First-principles data

r²SCAN predicts that LaY₂Si₆ in P6/mmm has a unscreened plasma energy of free electrons of 5.97 eV, a least unscreened plasma energy over polarisations of 4.67 eV, a lowest plasmon of 15.17 eV, a plasmonic quality −ε1/ε2 at 633 nm of 0.86, a sunlight absorbed by an opaque piece of 31 % and a daylight through a 10 nm film of 24 %. r²SCAN predicts that Ag₂AlGeS₄ in I4̄ has an elastic constant (C16) of -5.5 GPa. r²SCAN predicts that Pd₈Sb₂Se in C2/m has a permittivity at 633 nm (ε1) of -2.2 and a permittivity at 633 nm (ε2) of 15. r²SCAN+rVV10 gives TaS3 in C2/m a states at the Fermi level of 0.10 per eV per atom.